formula & symmetry & theory & calculated band gap [eV] \\
\hline
Pt₆PbAl & P4/mmm & HSEsol & 0.00 \\